DFT results

Task: estimate the harmonic transition-state theory on RPBE//rev-vdW-DF2 result for *SiHF3 → *SiHF2 + *F over Mo(110) (remark: the path may rise further; it probably has a faster way to split; only an estimate, as no saddle converged).
Answer: log10 of the reverse rate constant in s⁻¹ at 300 °C, per site at unit coverages 5.5 and log10 of the reactive sticking probability at 300 °C -4.4

Q: What does r2SCAN+rVV10 give for a free-standing (101) film of 8 cation layers cut from polar orthorhombic (Pca21) ZrO2 (polar axis c, with 1 × (O replaced by N on the positive face and H⁺ added on the negative face) per 37 Å² cell) (remark: not checked against measurements)?
A: The mean cation q_Bader (cation layer 7 from the +P face) is 2.67 e and the mean cation q_Bader (cation layer 8 from the +P face) is 2.61 e.

Q: What does transition-state theory on optB88-vdW//r2SCAN+rVV10 give for the reaction HfCp(NMe2)3 → C11H22HfN3* + H* (by C-H scission; HfCp(NMe2)3 = (cyclopentadienyl)tris(dimethylamido)hafnium) at a full inhibitor layer of iodoethane (bound by EtI → C2H4* + I* + ½ H2; 2.5 per nm²) on clean Ru(0001) surface (1.57 nm² cell, gas at 10 Pa) (remark: not checked against measurements; a product has no bond to the surface, and might desorb; an unconfirmed saddle; with estimated vibrations)?
A: The log10 of the reverse rate constant in s⁻¹ at 250 °C is 11.3.

Task: estimate the HSE06 ΔSCF on r2SCAN geometries result for an O atom (neighbours Zn at 1.92 Å (which has 4 O), Ga at 1.99 Å (5 O), In at 2.05 Å (4 O), Zn at 2.14 Å (5 O); 1.76 Å from the defect) at an O vacancy (charge +2; the missing O was bonded to 2 In and 2 Zn; nearest metals Zn at 1.6 Å, Zn at 1.9 Å, In at 2.5 Å, In at 2.6 Å and Ga at 3.0 Å) in InGaZnO4 quenched into the amorphous state at 270 K ps⁻¹ (remark: not checked against measurements; a learned potential made the glass; includes a lasting rearrangement of the glass; without the cell's charged background, about 0.2 eV higher per unit of positive charge).
Answer: O 1s core-level binding energy shift relative to the O average in the defect-free film 0.33 eV